First-principles data

Formula & Space group & Functional & Frequency of the highest polar LO mode [1/cm] \\
\hline
AlCr5Se8 & F-43m & r²SCAN and HSE06 & 335 \\